DFT results

[PBE0-D3(BJ)//ωB97X-D3(BJ)] gas-phase dissociative ionization e⁻ + ZnEt(nBu) → ZnEt⁺ + nBu + 2 e⁻ (remark: not checked against measurements): thermochemical threshold energy at 0 K = 9.71 eV
[HISS] fluorine interstitial (F_i) in a-In-Ga-Zn-O with In:Ga:Zn = 1:2:1, fluoride site at q = -1, F–Ga bond lengths 1.90 and 2.10 Å, Fermi level at the CBM, referenced to ½F2 (remark: a learned potential made the glass; not checked against measurements; one site in one model; includes a lasting rearrangement of the glass): formation energy (charge -1) = -3.91 eV
[HSE06 on r²SCAN geometries] an extra Ni atom in amorphous Si3N4, charge +2, Fermi level at mid-gap, mean over cells' lowest sites (remark: not checked against measurements; a learned potential made the glass; the guest binds to a flaw of the glass in some cells): solution energy (against a free Ni atom) = -1.89 eV
[r²SCAN+rVV10] clean TiN (100) facet, reaction Ru(dmbd)(CO)3 → RuC9H10O3* (in which its C bonds to the surface's N; Ru(dmbd)(CO)3 = tricarbonyl(2,3-dimethylbutadiene)ruthenium), surface cell area 1.16 nm²: Bader charge of the reacting N atom at the transition state = -1.56 e, Bader charge of the reacting C atom at the transition state = 0.49 e
[vdW-DF2] Ru(EtCp)2 adsorbed on bare Ti(0001), molecular adsorbate, areal density 0.84 nm⁻² (remark: the same calculation in r2SCAN+rVV10 missed its lab check; partly dissociated, with a bond stretched by over 18%; at best metastable, as a reacted form is lower in r2SCAN+rVV10): adsorption energy (negative if bound) = -2.22 eV
[LDA] polar orthorhombic (Pca21) ZrO2 with La on 6.25% of the cation sites and Nb on 6.25% of the cation sites, stress-free, one quasi-random Zr28La2Nb2O64 cell: mean static permittivity (at fixed strain) = 26.9, static permittivity along the long axis a (at fixed strain) = 22.9, static permittivity along b (at fixed strain) = 29.4, static permittivity along the polar axis c (at fixed strain) = 28.6
[r²SCAN+rVV10] CO on clean GaN(10-10), molecular adsorbate, areal density 1.01 nm⁻² (remark: not checked against measurements): adsorption energy (negative if bound) = -0.72 eV
[PBE0-D3(BJ)/SMD//B3LYP-D4 with no outer waters] the aqueous conversion of [Fe(C3H2O4)(OH)(H2O)3] (octahedral, sextet, ligand bound by 2 carboxyl O) to [Fe(C3H2O4)(OH)(H2O)2] (trigonal bipyramidal, sextet, ligand bound by 2 carboxyl O), balanced by liquid water; ligand, in any protonation state: malonate (remark: not checked against measurements): standard Gibbs energy change at 25 °C = -1.8 kJ/mol
[ωB97M-V//ωB97X-D3(BJ)] gaseous RuCl3(OH), name: trichloro(hydroxo)ruthenium: ground-state spin multiplicity = 1
[DD-PBE0 on HSE06 geometries] diamond cubic Si (Fd-3m), interstitial vanadium (V, which isn't a vacancy), charge +2, spin 3/2, about Td symmetry: net spin on all the Si atoms = 0.85 electrons, net spin on all the V atoms = 2.15 electrons
[HSE06 on r²SCAN+rVV10 geometries] Pca2_1 HfO2 (100) slab in vacuum (6 cation layers), polar axis along c, 3 H2O adsorbed on each surface per 25 Å² cell (remark: not checked against measurements): energy relative to the bulk monoclinic (P21/c) phase and free H2O at 0 K = -15.5 meV per cation, energy of the crystal that it was cut from relative to the bulk monoclinic (P21/c) phase = 72.4 meV per cation
[PBEsol on HSE06 geometries] 3C-SiC (#216), nitrogen interstitial (N_i), 3C polytype, charge +2, spin 1/2, about C2v symmetry, nucleus: Si with 4 C at 1.86 to 1.89 Å, 5.3 Å from the atom with the most spin, mean of 4 alike: net spin on the atom (in its Voronoi cell) = 0.007 electrons